- zinc(II) oxide [#166], cell parameters taken from NiO: PET-OMat-S (machine-learned potential) shear modulus (Hill average) 71.50 GPa, Young's modulus (Hill average) 194.1 GPa, elastic constant C11 321.4 GPa, elastic constant C12 178.5 GPa, elastic constant C13 180.2 GPa, elastic constant C33 320.4 GPa; vs measured: unstrained ZnO (hexagonal, P63mc): shear modulus 45 GPa (293 K, polycrystal average from single-crystal data); unstrained ZnO (wurtzite, P63mc): Young's modulus 124 GPa (Voigt average from measured single-crystal stiffnesses)